Simulation summary

Within r2SCAN+U, V₆BaCs₄O₁₈ (No. 161) is found to have a bulk modulus of 34 GPa.